Computed values

BaMgBiF in P4/nmm, #129 was studied in DFT (r2SCAN), where its mean atomic volume equals 27 Å^3/atom.